Calculated properties

Sc5S6 (No. 12), dilute zirconium incorporated on the scandium sublattice by DFT (r2SCAN) => enthalpy of dissolution per solute atom at saturation 0.25 eV, volume change -0.6 Å³ per solute atom
SrNiSn3 (No. 107), dilute Si impurity by DFT (r2SCAN) (remark: it replaces Sn) => enthalpy of dissolution per solute atom at saturation 1.01 eV, volume change -12.6 Å³ per solute atom
Ti7SiN8 (No. 225), dilute oxygen incorporated on the nitrogen sublattice by DFT (r2SCAN) => enthalpy of dissolution per solute atom at saturation 0.76 eV, volume change 0.9 Å³ per solute atom
Rh2Al5 (No. 194), dilute Sc impurity by DFT (r2SCAN) (remark: it replaces Al) => enthalpy of dissolution per solute atom at saturation 1.16 eV, volume change 6.1 Å³ per solute atom
rock-salt ZrN (No. 225), dilute Co impurity by DFT (r2SCAN) (remark: it replaces Zr) => enthalpy of dissolution per solute atom at saturation 0.88 eV, volume change -3.2 Å³ per solute atom, impurity moment μ_imp 2.0 μ_B
TiW7 (No. 229), dilute Al impurity by DFT (r2SCAN) (remark: it replaces W) => enthalpy of dissolution per solute atom at saturation 0.82 eV, volume change -0.5 Å³ per solute atom
W3Fe3N (No. 227), dilute Si impurity by DFT (r2SCAN) (remark: it replaces Fe) => enthalpy of dissolution per solute atom at saturation 0.39 eV, volume change -0.9 Å³ per solute atom
Sr2RhO4 (I4/mmm), dilute Pd solute by DFT (r2SCAN) (remark: it replaces Rh) => enthalpy of dissolution per solute atom at saturation 0.50 eV, volume change 2.1 Å³ per solute atom
ScTi2N3 (No. 71), dilute oxygen incorporated on the nitrogen sublattice by DFT (r2SCAN) => enthalpy of dissolution per solute atom at saturation 0.82 eV, volume change 0.7 Å³ per solute atom
Sc3CoGa5 (P-62m), dilute Zr solute by DFT (r2SCAN) (remark: it replaces Sc) => enthalpy of dissolution per solute atom at saturation -0.17 eV, volume change -0.3 Å³ per solute atom
Nb5Ge3 (No. 140), dilute boron incorporated on the germanium sublattice by DFT (r2SCAN) => enthalpy of dissolution per solute atom at saturation 1.13 eV, volume change -8.8 Å³ per solute atom
SrRh2Ge2 (No. 139), dilute Ga impurity by DFT (r2SCAN) (remark: it replaces Ge) => enthalpy of dissolution per solute atom at saturation -0.13 eV, volume change 1.7 Å³ per solute atom
MgAg2In (No. 225), dilute Al impurity by DFT (r2SCAN) (remark: it replaces In) => enthalpy of dissolution per solute atom at saturation -0.02 eV, volume change -7.2 Å³ per solute atom
Sr2CoScAsO3 (No. 129), dilute Al impurity by DFT (r2SCAN) (remark: it replaces Sc) => enthalpy of dissolution per solute atom at saturation -0.07 eV, volume change -12.0 Å³ per solute atom
YNi12B6 (R-3m), dilute Cu solute by DFT (r2SCAN) (remark: it replaces Ni) => enthalpy of dissolution per solute atom at saturation 0.24 eV, volume change 1.3 Å³ per solute atom
L12 TiPt3, dilute Si impurity by DFT (r2SCAN) (remark: it replaces Ti) => enthalpy of dissolution per solute atom at saturation 1.59 eV, volume change -1.7 Å³ per solute atom, maximum binding energy between the solute and a neighbouring vacancy 0.10 eV
ZrMn6Ge6 (No. 191), dilute Ga impurity by DFT (r2SCAN) (remark: it replaces Ge) => enthalpy of dissolution per solute atom at saturation 0.04 eV, volume change 0.5 Å³ per solute atom, impurity moment μ_imp 0.1 μ_B
NbNiP (Pnma), dilute Cu solute by DFT (r2SCAN) (remark: it replaces Ni) => enthalpy of dissolution per solute atom at saturation 0.63 eV, volume change 1.7 Å³ per solute atom
orthorhombic SrRuO3, dilute Ga impurity by DFT (r2SCAN) (remark: it replaces Ru) => enthalpy of dissolution per solute atom at saturation -0.05 eV, volume change -2.6 Å³ per solute atom
L12 TiAl3 (Pm-3m), dilute Ru solute by DFT (r2SCAN) (remark: it replaces Al) => enthalpy of dissolution per solute atom at saturation -0.05 eV, volume change -3.6 Å³ per solute atom
ScHf4N5 (I4/m), dilute Te solute by DFT (r2SCAN) (remark: it replaces N) => enthalpy of dissolution per solute atom at saturation 7.73 eV, volume change 23.5 Å³ per solute atom
mitrofanovite Pt3Te4 (R-3m), dilute Fe solute by r²SCAN+rVV10 (remark: it replaces Pt) => enthalpy of dissolution per solute atom at saturation 1.23 eV, volume change -0.8 Å³ per solute atom, impurity moment μ_imp 3.0 μ_B
HfRh (Pm-3m), dilute Si solute by DFT (r2SCAN) (remark: it replaces Rh) => enthalpy of dissolution per solute atom at saturation 1.47 eV, volume change 1.0 Å³ per solute atom
G-phase MnAl12, dilute Ir impurity by DFT (r2SCAN) (remark: it replaces Mn) => enthalpy of dissolution per solute atom at saturation 0.56 eV, volume change -1.1 Å³ per solute atom, impurity moment μ_imp 0.1 μ_B